Simulation summary

1. cubic beryllium telluride (BeTe) [F-43m]: r²SCAN+D4 volume 22.4 Å³ per atom
2. Ag2PdP2O7 [C2/c], F substituting for O (site 2 of 4), 1 in 14: revPBE (remark: doubtful) computed widest gap near the Fermi level 0.288 eV
3. B2 NiMn [Pm-3m], (110) face, 12.2 Å thick film: GGA-PBEsol net magnetic moment 2.15 μB per atom
4. monoclinic SnSi2 [C2/m]: GGA-PBE formation energy 0.11 eV per atom